Calculated properties

monoclinic C$_{10}$H$_{20}$O$_6$ (#4) / r2SCAN+rVV10 / nearest-neighbour H–O distance 0.98 Å / nearest-neighbour C–H distance 1.09 Å / nearest-neighbour C–O distance 1.40 Å
La2Zn3Ge4 (Cmce) / DFT-r2SCAN / free-carrier plasma energy without interband screening 3.91 eV / minimum unscreened ħω_p over polarizations 2.51 eV / lowest plasmon excitation energy 14.23 eV / quasi-static Q$_{LSPR}$ (−ε$_1$/ε$_2$) at 633 nm 0.04 / solar absorptivity of the opaque material 39 % / luminous transmittance T$_{lum}$ for a 10 nm thin film 18 %